| compound | symmetry | case | functional | remark | result |
|---|---|---|---|---|---|
| MoS₂Te₂W | P3m1, no. 156 | Sb_Te (next to 3 Mo), substituted fraction x = 1/8 | PBE+D3(BJ) | - | substitution energy 0.90 eV |
| HfO₁₂Sr₄Ti₂Zr | I4/mmm, no. 139 | - | vdW-DF-C09 | doubtful: it includes the strain energy of another functional's geometry | energy of mixing from Sr2HfTiO6 and Sr2ZrTiO6 in the P4/mmm structure 0.072 meV/atom |
| MgO (magnesium monoxide) | - | thin film exposing the (110) face, approximately 10 Å thick, with Ni on the outermost Mg sites | r²SCAN | - | ionization energy 5.42 eV |
| InScAl2O6 | P21/c | (001) surface, 10.3 Å film | GGA-PBEsol | - | ionization energy 6.97 eV |
| BiSb | P2/m | (001) surface, 19.2 Å film | PBE+D3(BJ) | - | work function 3.99 eV |
| Y2Sc4InGaN8 | Pm | - | PET-OMAD-S+D3(BJ) (machine-learned potential) | - | transverse speed of sound in a polycrystal 4.456 km/s; elastic Debye temperature 651.0 K |
| AlGaP₂ | R3m, no. 160 | neutral Ga_Al, relative to the pure elements, supercell of 28 atoms | GGA-PBEsol | doubtful: it includes the strain energy of another functional's geometry | formation energy 0.35 eV |
| P₂Pb₂S₇ (001) surface | C2, no. 5 | 7.3 Å slab | HSE06@PBE | - | electron affinity 3.46 eV |
| AlCu₂InO₄ (112̄0) surface | P3̄m1, no. 164 | 7.8 Å slab | PW91 | - | ionization energy 4.55 eV |
| CdH₂ (111) surface | Fm3̄m, no. 225 | 14.6 Å slab | r²SCAN+D3(BJ)-ATM | doubtful: the cells may differ in a second way, such as a distortion that only some of them made, so their differences needn't come from the stated change | surface energy 0.07 J/m2 |
| Al₃Rh (110) surface | P4/mmm, no. 123 | 4.0 Å slab | r²SCAN | doubtful: it includes the strain energy of another functional's geometry | surface energy 1.61 J/m2 |
| AsB₂N (010) surface | C2/m, no. 12 | 5.3 Å slab | r²SCAN | - | electron affinity 5.06 eV |
| orthorhombic SiP2 | Pbam | sheet, 1 layer | PBE+D3(BJ) | - | hole mass (harmonic mean over directions) 2.639 m_e |
| MgSe₂Zn (112̄0) surface | P3m1, no. 156 | 4.1 Å slab | HSE06@PBE | - | calculated band gap 3.87 eV |
| Bi₃SbTe₆ | Cm, no. 8 | 2D form, 1-layer | LDA | - | ionization energy 5.41 eV |
| O₄TiV (010) surface | Cmmm, no. 65 | 13.2 Å slab | vdW-DF2 | - | density of states within about 0.2 eV of the Fermi level 0.358 states/eV per atom; spin polarisation near the Fermi level 100 %; largest spin moment on one atom 1.069 μB |
| Al2PAs | R3m | neutral Al-on-As antisite, under +1.2% of biaxial strain in the (0001) plane ({111} on the underlying cubic axes), 28-atom cell | revPBE | - | calculated widest gap near the Fermi level 0.449 eV; calculated gap between filled and empty levels 0.070 eV |
| WS3 | Pm-3m | V substituting for W, 1 in 8 | GGA-PBEsol | - | largest spin moment on one atom 0.042 μB |
| D022 NbPd₃ (100) surface | I4/mmm, no. 139 | 3.9 Å slab | GGA-PBEsol | - | density of states within about 0.2 eV of the Fermi level 1.163 states/eV per atom |
| PdPt₃Si₂ | C222, no. 21 | As_Si, 12.5% As substitution | GGA-PBE | - | density of states within about 0.4 eV of the Fermi level 0.319 states/eV per atom |
| LaOS (110) surface | Cmce, no. 64 | 8.1 Å slab | PBEsol+D3(BJ) | - | electron affinity 1.62 eV |
| CsO₇Pb₂RbSn₂ | P3, no. 143 | neutral V_O (2-fold site), supercell size: 26 atoms | GGA-PBEsol | - | calculated widest gap near the Fermi level 2.226 eV; calculated gap between filled and empty levels 2.226 eV |
| InScGa2O6 | R3 | Ge substituting for Sc, 1 in 4 | GGA-PBEsol | - | calculated widest gap near the Fermi level 2.393 eV; calculated gap between filled and empty levels 0.000 eV |
| AlAu (100) surface | P2₁/m, no. 11 | 6.4 Å slab | MACE-MPA-0 (machine-learned potential) | doubtful | surface energy 0.96 J/m2 |